[SCAN+rVV10] tetragonal Ga4NP2As [P-4m2], substitutional Sn on the P site, 1/8 substitution (remark: doubtful: it includes the strain energy of another functional's geometry): ΔE_sub = 2.3 eV
[BEEF-vdW] tetragonal In4AlSb5 [I-4], substitutional Ti on the Al site, 1/4 substitution (remark: doubtful: it includes the strain energy of another functional's geometry): ΔE_sub = 0.8 eV
[SOGGA] cubic HfIr2Zn [Fm-3m], substitutional Li on the Zn site, 1/8 substitution: ΔE_sub = 0.3 eV
[r2SCAN meta-GGA] TiTa2AlC2 [P63/mmc], Sn substituting for Al, 1 in 8: ΔE_sub = 0.8 eV
[DFT (PBEsol)] tetragonal nickel gallate (NiGa2O4) [I4_1/amd], substitutional Pb on the Ga site, 1/8 substitution: ΔE_sub = 3.6 eV
[TPSS] orthorhombic Ag2CdSnS2Se2 [Fmm2], substitutional Br on the S site, 1/8 substitution (remark: doubtful: it includes the strain energy of another functional's geometry): ΔE_sub = 0.2 eV
[PET-OMAD-S (machine-learned potential)] monoclinic AlB3P3As [Pm], substitutional Te on the As site, 1/8 substitution: ΔE_sub = 1.3 eV
[HSE06 hybrid DFT] W3CrB4 [P1], C substituting for B (site 4 of 4), 1 in 16 (remark: doubtful: the cell isn't fully relaxed): ΔE_sub = 2.5 eV
[HSE06 hybrid DFT] tetragonal Ru3CoAl4 [P4/mmm], substitutional Cu on the Co site, 1/4 substitution: ΔE_sub = -0.2 eV
[MACE-MPA-0 (machine-learned potential)] tetragonal LaCu2GeSi [I4mm], substitutional Al on the Si site, 1/5 substitution: ΔE_sub = 0.5 eV
[DFT (PBEsol)] orthorhombic Ni5CuGe2 [Pbam], substitutional Si on the Ge site, 1/8 substitution: ΔE_sub = -0.7 eV
[DFT (PBEsol)] keatite (silica) [P4_32_12], substitutional Se on the Si site (site 1 of 2), 1/12 substitution: ΔE_sub = 7.7 eV
[r2SCAN meta-GGA] monoclinic InGa4Al3P8 [Pm], substitutional Ge on the Ga site (site 3 of 3), 1/8 substitution: ΔE_sub = 1.8 eV
[PET-OMat-S (machine-learned potential)] Ge7S3SeTe3 [P1], Al substituting for Ge (next to 1 S and 2 Se), 1 in 14 (remark: doubtful: it relaxed to a cell whose proportions differ from the given one's by over 8%): ΔE_sub = -0.6 eV
[rev-vdW-DF2] tetragonal SrAu2Ag2 [I4/mmm], substitutional Cu on the Ag site, 1/10 substitution (remark: doubtful: it includes the strain energy of another functional's geometry): ΔE_sub = 0.3 eV
[DFT-LDA] monoclinic Sn5Ge8C [Cm], substitutional Si on the Sn site (site 5 of 5), 1/15 substitution (remark: doubtful: it includes the strain energy of another functional's geometry): ΔE_sub = -0.2 eV